Relaxed structures from a DFT study of CH3 adsorbed on Al/Ni-terminated NiAl(110) precovered with 3.2 Al(CH3) per nm²

They can include metastable forms and reference structures, such as a clean host or a free molecule. Learned potentials proposed many of the starting structures, and made any amorphous part.

A slab (Al35C4H12Ni32), relaxed in rev-vdW-DF2 with the first 32 atoms held:
83
Lattice="9.9787 0 0 -3.3262 9.408 0 0 0 22.5" pbc="T T F"
Ni 0 0 6
Al 2.495 0 6
Ni 4.989 0 6
Al 7.484 0 6
Al -0.832 2.352 6
Ni 1.663 2.352 6
Al 4.158 2.352 6
Ni 6.652 2.352 6
Ni -1.663 4.704 6
Al 0.832 4.704 6
Ni 3.326 4.704 6
Al 5.821 4.704 6
Al -2.495 7.056 6
Ni 0 7.056 6
Al 2.495 7.056 6
Ni 4.989 7.056 6
Al 0.832 1.176 8.037
Ni 3.326 1.176 8.037
Al 5.821 1.176 8.037
Ni 8.316 1.176 8.037
Ni 0 3.528 8.037
Al 2.495 3.528 8.037
Ni 4.989 3.528 8.037
Al 7.484 3.528 8.037
Al -0.832 5.88 8.037
Ni 1.663 5.88 8.037
Al 4.158 5.88 8.037
Ni 6.653 5.88 8.037
Ni -1.663 8.232 8.037
Al 0.832 8.232 8.037
Ni 3.326 8.232 8.037
Al 5.821 8.232 8.037
Ni 6.673 2.36 10.04
Al 5.813 4.704 10.048
Ni 8.303 4.706 10.04
Al 2.516 7.046 10.044
Al -0.807 9.387 10.045
Al 4.175 9.406 10.034
Ni 1.694 2.336 10.064
Al 4.173 2.326 10.085
Al -0.804 2.364 10.072
Al 0.818 4.662 10.08
Ni 3.316 4.691 10.064
Ni 0.025 7.036 10.067
Al -2.476 7.069 10.084
Ni 5.005 7.054 10.059
Ni -3.304 9.399 10.056
Ni 1.677 9.387 10.073
Ni 8.34 1.12 12.013
Ni 5.028 3.539 12.04
Ni 1.657 5.865 12.007
Ni 6.612 5.88 12.037
Ni 3.356 8.258 11.963
Ni 3.346 1.085 12.051
Al 0.839 1.172 12.062
Al 5.882 1.199 12.149
Al 2.585 3.47 12.139
Al 7.524 3.515 12.066
Al -0.886 5.867 12.103
Al 4.097 5.909 12.147
Ni -1.61 8.267 12.055
Al 0.907 8.165 12.157
Al 5.841 8.221 12.19
Ni 0.071 3.499 12.271
C -0.267 9.028 13.775
Al 5.889 4.664 13.944
Al 9.015 2.221 13.988
Al 0.964 4.842 13.994
H 3.119 0.676 14.118
H -1.245 8.629 14.123
H 0.502 8.482 14.36
C 8.895 1.972 15.935
C 5.882 4.691 15.908
C 1.101 5.095 15.94
H 8.117 1.234 16.183
H 1.761 5.943 16.179
H -0.126 1.602 16.336
H 5.803 3.675 16.322
H 6.803 5.151 16.301
H 5.028 5.278 16.283
H 1.508 4.196 16.429
H 0.113 5.296 16.386
H 8.656 2.912 16.456

A slab (Al35C4H12Ni32), relaxed in rev-vdW-DF2 with the first 32 atoms held:
83
Lattice="9.9787 0 0 -3.3262 9.408 0 0 0 22.5" pbc="T T F"
Ni 0 0 6
Al 2.495 0 6
Ni 4.989 0 6
Al 7.484 0 6
Al -0.832 2.352 6
Ni 1.663 2.352 6
Al 4.158 2.352 6
Ni 6.652 2.352 6
Ni -1.663 4.704 6
Al 0.832 4.704 6
Ni 3.326 4.704 6
Al 5.821 4.704 6
Al -2.495 7.056 6
Ni 0 7.056 6
Al 2.495 7.056 6
Ni 4.989 7.056 6
Al 0.832 1.176 8.037
Ni 3.326 1.176 8.037
Al 5.821 1.176 8.037
Ni 8.316 1.176 8.037
Ni 0 3.528 8.037
Al 2.495 3.528 8.037
Ni 4.989 3.528 8.037
Al 7.484 3.528 8.037
Al -0.832 5.88 8.037
Ni 1.663 5.88 8.037
Al 4.158 5.88 8.037
Ni 6.653 5.88 8.037
Ni -1.663 8.232 8.037
Al 0.832 8.232 8.037
Ni 3.326 8.232 8.037
Al 5.821 8.232 8.037
Ni 5.003 0.003 10.038
Al 7.502 0.02 10.023
Al -0.82 2.337 10.041
Ni 1.659 2.326 10.03
Al 4.157 2.34 10.031
Ni -3.31 9.382 10.048
Al -0.817 9.386 10.047
Ni 6.648 2.364 10.052
Ni -1.642 4.696 10.058
Al 0.869 4.701 10.086
Ni 3.364 4.71 10.09
Al 5.843 4.731 10.07
Ni 0.008 7.024 10.076
Al 2.496 7.039 10.081
Ni 4.979 7.049 10.104
Al 7.478 7.026 10.087
Ni 3.333 8.357 11.924
Ni 3.374 1.163 11.968
Ni 8.345 1.177 12.034
Ni 0.046 3.443 12.026
Ni 4.98 3.514 11.975
Ni -1.623 8.18 12.033
Al 0.911 1.091 12.138
Al 2.51 3.459 12.115
Al 7.505 3.525 12.056
Al -0.783 5.796 12.137
Ni 1.68 5.884 12.101
Al 0.823 8.256 12.111
Al 5.791 8.274 12.134
Al 5.841 1.223 12.2
Al 4.11 5.908 12.237
Ni 6.601 5.892 12.253
Al 9.115 2.38 13.938
Al 5.84 4.434 13.977
H 1.765 6.131 14.048
C 2.885 6.081 13.983
Al -2.415 7.164 14.001
H 3.233 7.016 14.449
H 3.16 5.225 14.618
C -0.798 2.319 15.9
C 5.645 4.226 15.924
C -2.276 7.383 15.95
H 0.013 1.65 16.232
H 5.105 3.298 16.165
H -1.722 8.301 16.197
H 8.237 1.943 16.322
H -0.604 3.317 16.324
H 6.627 4.187 16.419
H 5.086 5.07 16.359
H -1.746 6.533 16.408
H 6.707 7.446 16.416

A slab (Al35C4H12Ni32), relaxed in rev-vdW-DF2 with the first 32 atoms held:
83
Lattice="9.9787 0 0 -3.3262 9.408 0 0 0 22.5" pbc="T T F"
Ni 0 0 6
Al 2.495 0 6
Ni 4.989 0 6
Al 7.484 0 6
Al -0.832 2.352 6
Ni 1.663 2.352 6
Al 4.158 2.352 6
Ni 6.652 2.352 6
Ni -1.663 4.704 6
Al 0.832 4.704 6
Ni 3.326 4.704 6
Al 5.821 4.704 6
Al -2.495 7.056 6
Ni 0 7.056 6
Al 2.495 7.056 6
Ni 4.989 7.056 6
Al 0.832 1.176 8.037
Ni 3.326 1.176 8.037
Al 5.821 1.176 8.037
Ni 8.316 1.176 8.037
Ni 0 3.528 8.037
Al 2.495 3.528 8.037
Ni 4.989 3.528 8.037
Al 7.484 3.528 8.037
Al -0.832 5.88 8.037
Ni 1.663 5.88 8.037
Al 4.158 5.88 8.037
Ni 6.653 5.88 8.037
Ni -1.663 8.232 8.037
Al 0.832 8.232 8.037
Ni 3.326 8.232 8.037
Al 5.821 8.232 8.037
Al 4.146 2.357 10.05
Ni -1.653 4.744 10.029
Al 0.833 4.698 10.043
Al 5.817 4.721 10.028
Al 2.482 7.046 10.025
Ni -0.001 7.053 10.04
Ni 4.983 7.062 10.033
Ni 4.972 0.011 10.086
Al 7.46 0.029 10.082
Ni 9.957 0.027 10.079
Ni 1.652 2.341 10.06
Ni 6.617 2.358 10.094
Al 9.11 2.359 10.09
Ni 3.316 4.711 10.051
Al -2.499 7.102 10.074
Al -0.865 9.388 10.083
Ni 5.001 3.57 11.939
Ni 3.27 8.149 11.928
Ni 3.322 1.167 12.014
Ni 0.004 3.591 12.032
Ni 1.675 5.849 12.033
Ni 6.59 5.91 12.007
Ni 8.225 1.22 12.103
Al 0.744 1.256 12.143
Al 2.547 3.48 12.146
Al 7.487 3.634 12.109
Al -0.861 5.931 12.069
Al 0.83 8.182 12.122
Al 5.746 8.26 12.089
Al 4.146 5.877 12.201
Al 5.758 1.202 12.266
Ni -1.743 8.303 12.265
Al 0.778 4.757 13.941
Al 2.568 0.18 13.998
C 6.94 1.02 13.997
Al 7.375 6.912 13.988
H 8.05 1.113 14.103
H 6.675 0.058 14.46
H 6.519 1.848 14.593
C 2.775 0.372 15.943
C 0.804 4.748 15.904
C 7.22 6.68 15.934
H 3.309 1.303 16.186
H 6.842 5.675 16.175
H 1.569 4.048 16.276
H -0.169 4.436 16.314
H 1.041 5.747 16.303
H -1.792 6.816 16.442
H 6.514 7.415 16.353
H 0.027 8.94 16.36
H 1.799 0.391 16.454

A slab (Al35C4H12Ni32), relaxed in rev-vdW-DF2 with the first 32 atoms held:
83
Lattice="9.9787 0 0 -3.3262 9.408 0 0 0 22.5" pbc="T T F"
Ni 0 0 6
Al 2.495 0 6
Ni 4.989 0 6
Al 7.484 0 6
Al -0.832 2.352 6
Ni 1.663 2.352 6
Al 4.158 2.352 6
Ni 6.652 2.352 6
Ni -1.663 4.704 6
Al 0.832 4.704 6
Ni 3.326 4.704 6
Al 5.821 4.704 6
Al -2.495 7.056 6
Ni 0 7.056 6
Al 2.495 7.056 6
Ni 4.989 7.056 6
Al 0.832 1.176 8.037
Ni 3.326 1.176 8.037
Al 5.821 1.176 8.037
Ni 8.316 1.176 8.037
Ni 0 3.528 8.037
Al 2.495 3.528 8.037
Ni 4.989 3.528 8.037
Al 7.484 3.528 8.037
Al -0.832 5.88 8.037
Ni 1.663 5.88 8.037
Al 4.158 5.88 8.037
Ni 6.653 5.88 8.037
Ni -1.663 8.232 8.037
Al 0.832 8.232 8.037
Ni 3.326 8.232 8.037
Al 5.821 8.232 8.037
Al 4.147 2.357 10.05
Ni -1.653 4.744 10.029
Al 0.833 4.698 10.043
Al 5.817 4.721 10.028
Al 2.482 7.046 10.024
Ni -0.001 7.053 10.04
Ni 4.984 7.062 10.033
Ni 4.972 0.011 10.086
Al 7.461 0.029 10.082
Ni 9.957 0.027 10.079
Ni 1.652 2.341 10.06
Ni 6.618 2.358 10.094
Al 9.11 2.359 10.09
Ni 3.316 4.711 10.051
Al -2.499 7.102 10.074
Al -0.865 9.388 10.083
Ni 5.002 3.571 11.939
Ni 3.271 8.149 11.928
Ni 3.323 1.166 12.014
Ni 0.005 3.59 12.033
Ni 1.675 5.849 12.031
Ni 6.59 5.909 12.007
Ni 8.225 1.22 12.103
Al 0.745 1.256 12.143
Al 2.547 3.48 12.145
Al 7.488 3.634 12.109
Al -0.861 5.93 12.072
Al 0.831 8.182 12.122
Al 5.746 8.261 12.088
Al 4.146 5.877 12.2
Al 5.759 1.203 12.265
Ni -1.742 8.303 12.265
Al 0.783 4.756 13.941
Al 2.572 0.177 13.998
C 6.941 1.018 13.996
Al 7.369 6.916 13.989
H 8.051 1.112 14.104
H 6.676 0.055 14.458
H 6.519 1.845 14.592
C 2.776 0.369 15.943
C 0.82 4.748 15.904
C 7.201 6.696 15.935
H 3.458 1.199 16.182
H 6.659 5.768 16.174
H 1.677 4.158 16.268
H -0.098 4.304 16.318
H 0.921 5.769 16.304
H 1.808 0.57 16.428
H -1.794 6.656 16.428
H 6.642 7.538 16.372
H -0.139 8.858 16.391

A slab (Al35C4H12Ni32), relaxed in rev-vdW-DF2 with the first 32 atoms held:
83
Lattice="9.9787 0 0 -3.3262 9.408 0 0 0 22.5" pbc="T T F"
Ni 0 0 6
Al 2.495 0 6
Ni 4.989 0 6
Al 7.484 0 6
Al -0.832 2.352 6
Ni 1.663 2.352 6
Al 4.158 2.352 6
Ni 6.652 2.352 6
Ni -1.663 4.704 6
Al 0.832 4.704 6
Ni 3.326 4.704 6
Al 5.821 4.704 6
Al -2.495 7.056 6
Ni 0 7.056 6
Al 2.495 7.056 6
Ni 4.989 7.056 6
Al 0.832 1.176 8.037
Ni 3.326 1.176 8.037
Al 5.821 1.176 8.037
Ni 8.316 1.176 8.037
Ni 0 3.528 8.037
Al 2.495 3.528 8.037
Ni 4.989 3.528 8.037
Al 7.484 3.528 8.037
Al -0.832 5.88 8.037
Ni 1.663 5.88 8.037
Al 4.158 5.88 8.037
Ni 6.653 5.88 8.037
Ni -1.663 8.232 8.037
Al 0.832 8.232 8.037
Ni 3.326 8.232 8.037
Al 5.821 8.232 8.037
Al -0.823 2.341 10.045
Ni 1.664 2.347 10.044
Al 4.161 2.347 10.037
Al 2.497 7.053 10.041
Ni -3.321 9.393 10.046
Al -0.828 9.407 10.045
Ni 6.651 2.361 10.057
Ni -1.648 4.701 10.066
Al 0.858 4.709 10.083
Ni 3.347 4.713 10.067
Al 5.843 4.72 10.069
Ni 0.002 7.039 10.057
Ni 4.988 7.049 10.076
Al 7.474 7.029 10.079
Ni 1.681 9.399 10.069
Al 4.15 9.399 10.084
Ni 3.364 1.198 11.973
Ni 8.341 1.189 12.035
Ni 0.045 3.47 12.034
Ni 4.953 3.527 12.01
Ni 1.695 5.943 12.05
Ni -1.658 8.199 12.021
Al 0.899 1.111 12.137
Al 7.498 3.531 12.061
Al -0.779 5.816 12.136
Al 4.157 5.886 12.127
Ni 3.232 8.214 12.06
Al 0.745 8.278 12.092
Al 5.777 8.284 12.112
Al 5.842 1.213 12.182
Al 2.499 3.508 12.158
Ni 6.622 5.908 12.247
C 2.927 6.749 13.757
Al 9.103 2.39 13.942
Al 5.855 4.454 13.981
Al -2.429 7.194 13.997
H 1.956 6.347 14.118
H 2.977 7.812 14.089
H 3.703 6.229 14.354
C -0.821 2.351 15.906
C 5.62 4.284 15.929
C -2.287 7.436 15.943
H 5.155 3.317 16.174
H -1.729 8.354 16.18
H 0.03 1.743 16.252
H 8.237 1.915 16.323
H -0.701 3.363 16.322
H 4.971 5.081 16.327
H -1.762 6.588 16.413
H 6.697 7.509 16.41
H 6.583 4.347 16.458
